zinc(II) oxide (ZnO), Sn–vacancy complex (SnZn–VZn), charge +1, spin 1/2, about C1 symmetry, nucleus: Zn with 4 O at 1.93 to 2.01 Å, 2.01 Å from the atom with the most spin; HSE06; CQ(⁶⁷Zn): 17.3 MHz; EFG asymmetry (Vxx − Vyy)/Vzz: 0.19; site spin magnetisation (Voronoi-cell integration): 0.007 electrons; site-projected net spin of s character (PAW sphere): -0.004 electrons; PAW-sphere p spin population of the atom: -0.006 electrons; d contribution to the site's PAW-sphere spin magnetisation: 0.018 electrons